DFT results

compound & symmetry & case & theory & result \\
\hline
Mn6O7F5 & Cm, #8 & - & r²SCAN+U and HSE06 & largest shear thickness coupling k2 0.9 %; largest clamped film e31f 0.18 C/m²; largest harvesting figure 0.34 GPa \\
lithium rubidium sulphate & P2_1/c, #14 & CB electrons & HSE06 + spin-orbit coupling & Seebeck coefficient at 300 K (doping 1e+18 per cm³) -421 μV/K; Seebeck coefficient at 300 K (doping 1e+19 per cm³) -229 μV/K; Seebeck coefficient at 300 K (doping 1e+20 per cm³) -76 μV/K \\